Calculated properties

Q: What does r2SCAN give for Ag self-diffusion in bulk fcc Ag (remark: this method missed its lab check)?
A: The E_f(V_Ag) is 0.84 eV and the Ag self-interstitial atom formation energy is 2.99 eV.